Mg8Ag6Sn (R-3), 119Sn Mössbauer spectrum; DFT (r2SCAN); Sn IS vs. CaSnO<sub>3</sub> or SnO<sub>2</sub> 1.99 mm/s; quadrupole splitting (QS) at the Sn site -0.80 mm/s; EFG tensor eigenvalue V<sub>zz</sub> for Sn 9.68 ×10²¹ V/m²; EFG asymmetry parameter η at the Sn site 0.00
Ti<sub>4</sub>SnBiN<sub>2</sub> (P-6m2), 119Sn nuclear gamma resonance (NGR) spectrum; DFT (r2SCAN); Sn IS vs. CaSnO<sub>3</sub> or SnO<sub>2</sub> 2.06 mm/s; quadrupole splitting (QS) at the Sn site 2.42 mm/s; EFG tensor eigenvalue V<sub>zz</sub> for Sn -29.2 ×10²¹ V/m²; EFG asymmetry parameter η at the Sn site 0.00
ScRhIrSn (I-4m2), 119Sn Mössbauer spectrum; DFT (r2SCAN); Sn IS vs. CaSnO<sub>3</sub> or SnO<sub>2</sub> 1.30 mm/s; quadrupole splitting (QS) at the Sn site -0.06 mm/s; EFG tensor eigenvalue V<sub>zz</sub> for Sn 0.74 ×10²¹ V/m²; EFG asymmetry parameter η at the Sn site 0.00
Rh<sub>3</sub>In<sub>3</sub>Sn (R-3m), 119Sn nuclear gamma resonance (NGR) spectrum; DFT (r2SCAN); Sn IS vs. CaSnO<sub>3</sub> or SnO<sub>2</sub> 1.48 mm/s; quadrupole splitting (QS) at the Sn site -1.24 mm/s; EFG tensor eigenvalue V<sub>zz</sub> for Sn 15.0 ×10²¹ V/m²; EFG asymmetry parameter η at the Sn site 0.00